{"compound": "Ag1 Cu4 Ga2 Li1 S8", "space_group": "#38", "method": "GGA-PBEsol", "formation energy [eV per atom]": -0.46}